First-principles data

According to r²SCAN+rVV10, K3SnTe3 [No. 12] has a computed direct band gap of 1.57 eV.

At the HSE level, ZnAl4As4Te [No. 36] shows a computed direct band gap of 2.38 eV.